GGA-PBEsol gives Sc2InN3 [P-3m1] a calculated energy band gap of 0.97 eV.

GGA-PBEsol predicts that KCdI3 [Pm-3m] (remark: without LO-TO splitting) has a highest-frequency Γ mode without LO–TO splitting of 120 cm⁻¹.

GGA-PBE predicts that MgZnO2 [P-4m2] (-1.2% biaxial strain in the (100) plane) has a softest optical mode frequency at q = 0 (negative if unstable) of 179.3 cm⁻¹.

GGA-PBE gives K4ScTaCl12 [R-3m] a hole conductivity effective mass (directional harmonic mean) of 2.416 mₑ.

PET-MAD-S 1.6 (machine-learned potential) predicts that Sr2TlAsI2 [P-6m2] (+2.25% biaxial strain in the (0001) plane, other dimensions held) has a strain-induced change in total energy of 6.479 meV atom⁻¹ and an average of the two in-plane principal stresses (tension taken as positive) of 1.135 GPa.

rev-vdW-DF2 gives zirconium disulfide (ZrS2) [Pca21] (-1.5% uniaxial strain along [100]) a m_e* of 0.84 mₑ.

PET-OMAD-S (machine-learned potential) predicts that Ta2NbAsO10 [Pm] (at 10 GPa) has an average volume per atom of 12.7 A^3/atom.

MACE-MPA-0 (machine-learned potential) gives Pt3NiSi4 [Pm] a heat of formation of -0.64 eV per atom.